Computed values

- Cu6Ni6Sr (Immm): r2SCAN unscreened plasma energy of free electrons 3.75 eV, least unscreened plasma energy over polarisations 2.95 eV, lowest plasmon 8.87 eV, plasmonic quality −ε1/ε2 at 633 nm 0.30, sunlight absorbed by an opaque piece 37 %, daylight through a 10 nm film 27 %
- Mo2WTi3B4 (Amm2): r2SCAN unscreened plasma energy of free electrons 3.91 eV, least unscreened plasma energy over polarisations 3.04 eV, lowest plasmon 22.87 eV, sunlight absorbed by an opaque piece 44 %, daylight through a 10 nm film 18 %, width of hyperbolic range 0.00 eV
- AlZnAg2S4 (I-4): r2SCAN unscreened plasma energy of free electrons 1.84 eV, least unscreened plasma energy over polarisations 1.65 eV, lowest plasmon 16.24 eV, sunlight absorbed by an opaque piece 80 %, daylight through a 10 nm film 90 %, width of hyperbolic range 0.00 eV
- RuV3Ti2 (R-3m): r2SCAN unscreened plasma energy of free electrons 3.41 eV, least unscreened plasma energy over polarisations 3.28 eV, lowest plasmon 10.83 eV, plasmonic quality −ε1/ε2 at 633 nm 0.31, sunlight absorbed by an opaque piece 36 %, daylight through a 10 nm film 16 %
- PtPd2Ge2 (Cmc21): r2SCAN unscreened plasma energy of free electrons 4.08 eV, least unscreened plasma energy over polarisations 2.83 eV, lowest plasmon 17.37 eV, plasmonic quality −ε1/ε2 at 633 nm 0.18, sunlight absorbed by an opaque piece 40 %, daylight through a 10 nm film 25 %
- IrNbTa2 (P42/mmc): r2SCAN unscreened plasma energy of free electrons 3.97 eV, lowest plasmon 23.05 eV, sunlight absorbed by an opaque piece 36 %, daylight through a 10 nm film 11 %, width of hyperbolic range 0.00 eV, mean interband ε2 from 800 to 2500 nm 56
- Au6YCa2 (C2/m): r2SCAN unscreened plasma energy of free electrons 3.88 eV, least unscreened plasma energy over polarisations 3.37 eV, lowest plasmon 10.84 eV, plasmonic quality −ε1/ε2 at 633 nm 0.30, sunlight absorbed by an opaque piece 41 %, daylight through a 10 nm film 33 %
- BaRhZn2 (R-3m): r2SCAN unscreened plasma energy of free electrons 4.17 eV, least unscreened plasma energy over polarisations 2.10 eV, lowest plasmon 9.62 eV, plasmonic quality −ε1/ε2 at 633 nm 0.42, sunlight absorbed by an opaque piece 41 %, daylight through a 10 nm film 33 %
- AlGa2Hf (I-4m2): r2SCAN unscreened plasma energy of free electrons 5.36 eV, least unscreened plasma energy over polarisations 4.96 eV, lowest plasmon 16.02 eV, sunlight absorbed by an opaque piece 46 %, daylight through a 10 nm film 18 %, width of hyperbolic range 0.00 eV
- Cu3Ca2Si (R-3m): r2SCAN unscreened plasma energy of free electrons 4.96 eV, least unscreened plasma energy over polarisations 4.40 eV, lowest plasmon 13.41 eV, plasmonic quality −ε1/ε2 at 633 nm 1.2, sunlight absorbed by an opaque piece 29 %, daylight through a 10 nm film 40 %
- AuHfLaAs3 (P21/m): r2SCAN unscreened plasma energy of free electrons 2.69 eV, least unscreened plasma energy over polarisations 2.10 eV, lowest plasmon 15.90 eV, sunlight absorbed by an opaque piece 56 %, daylight through a 10 nm film 26 %, width of hyperbolic range 0.00 eV
- Al3Ir2Sr2 (C2/m): r2SCAN unscreened plasma energy of free electrons 3.21 eV, least unscreened plasma energy over polarisations 2.12 eV, lowest plasmon 13.81 eV, plasmonic quality −ε1/ε2 at 633 nm 0.32, sunlight absorbed by an opaque piece 45 %, daylight through a 10 nm film 41 %
- Y8SiTe3S3 (R-3m): r2SCAN+rVV10 unscreened plasma energy of free electrons 2.24 eV, least unscreened plasma energy over polarisations 1.56 eV, lowest plasmon 16.24 eV, sunlight absorbed by an opaque piece 54 %, daylight through a 10 nm film 46 %, width of hyperbolic range 0.00 eV
- BiSnAsS (Pmm2): r2SCAN+rVV10 unscreened plasma energy of free electrons 1.93 eV, least unscreened plasma energy over polarisations 0.94 eV, lowest plasmon 16.44 eV, sunlight absorbed by an opaque piece 37 %, daylight through a 10 nm film 11 %, width of hyperbolic range 0.00 eV
- Nb3B3C (Cmcm): r2SCAN unscreened plasma energy of free electrons 4.13 eV, least unscreened plasma energy over polarisations 2.56 eV, lowest plasmon 23.16 eV, plasmonic quality −ε1/ε2 at 633 nm 0.02, sunlight absorbed by an opaque piece 40 %, daylight through a 10 nm film 17 %
- PtRbP (P-6m2): r2SCAN+rVV10 unscreened plasma energy of free electrons 5.80 eV, least unscreened plasma energy over polarisations 0.55 eV, lowest plasmon 3.10 eV, width of clear window above plasmon 0.00 eV, plasmonic quality −ε1/ε2 at 633 nm 1.3, sunlight absorbed by an opaque piece 44 %
- Bi3Pt2 (R-3c): r2SCAN+rVV10 unscreened plasma energy of free electrons 4.02 eV, least unscreened plasma energy over polarisations 3.92 eV, lowest plasmon 11.12 eV, plasmonic quality −ε1/ε2 at 633 nm 0.46, sunlight absorbed by an opaque piece 33 %, daylight through a 10 nm film 20 %
- PtNiO2 (R-3m): r2SCAN+U unscreened plasma energy of free electrons 5.85 eV, least unscreened plasma energy over polarisations 4.61 eV, lowest plasmon 6.37 eV, plasmonic quality −ε1/ε2 at 633 nm 0.65, sunlight absorbed by an opaque piece 38 %, daylight through a 10 nm film 57 %
- La4Sb2N (I4/mmm): r2SCAN+rVV10 unscreened plasma energy of free electrons 2.86 eV, least unscreened plasma energy over polarisations 2.36 eV, lowest plasmon 12.23 eV, sunlight absorbed by an opaque piece 60 %, daylight through a 10 nm film 46 %, width of hyperbolic range 0.00 eV
- Zn3Pd4Y2 (Cmce): r2SCAN unscreened plasma energy of free electrons 2.76 eV, least unscreened plasma energy over polarisations 2.19 eV, lowest plasmon 11.72 eV, plasmonic quality −ε1/ε2 at 633 nm 0.34, sunlight absorbed by an opaque piece 38 %, daylight through a 10 nm film 29 %
- BiLa4TeS2 (Imma): r2SCAN+rVV10 unscreened plasma energy of free electrons 2.52 eV, least unscreened plasma energy over polarisations 2.35 eV, lowest plasmon 10.76 eV, sunlight absorbed by an opaque piece 61 %, daylight through a 10 nm film 57 %, width of hyperbolic range 0.00 eV
- Sn6MgBa2 (P-3m1): r2SCAN unscreened plasma energy of free electrons 4.44 eV, least unscreened plasma energy over polarisations 2.54 eV, lowest plasmon 11.38 eV, plasmonic quality −ε1/ε2 at 633 nm 0.04, sunlight absorbed by an opaque piece 38 %, daylight through a 10 nm film 22 %
- ThB2C (R-3m): r2SCAN unscreened plasma energy of free electrons 3.91 eV, least unscreened plasma energy over polarisations 3.47 eV, lowest plasmon 17.00 eV, sunlight absorbed by an opaque piece 52 %, daylight through a 10 nm film 26 %, width of hyperbolic range 0.00 eV
- Ba3Ir4In4 (I-43m): r2SCAN unscreened plasma energy of free electrons 2.68 eV, lowest plasmon 10.88 eV, plasmonic quality −ε1/ε2 at 633 nm 0.01, sunlight absorbed by an opaque piece 50 %, daylight through a 10 nm film 39 %, mean interband ε2 from 800 to 2500 nm 24